r²SCAN+rVV10 predicts that the reaction [CH2O]* + Hf(NMe2)4 → NMe2* + [CH2O]Hf(NMe2)3* (Hf(NMe2)4 = tetrakis(dimethylamido)hafnium) at a full inhibitor layer of trimethoxy(propyl)silane (bound by Si(nPr)(OMe)3 → SiC5H13O2* + CH2O* + ½ H2; 2.0 per nm²) on bare W(110) slab (lateral cell area: 1.48 nm²) (remark: an unconfirmed saddle) has a q_Bader of the reacting W atom at the transition state of 0.60 e, a q_Bader of the reacting O atom at the transition state of -1.24 e, a q_Bader of the reacting Hf atom at the transition state of 2.46 e and a q_Bader of the reacting N atom at the transition state of -1.18 e.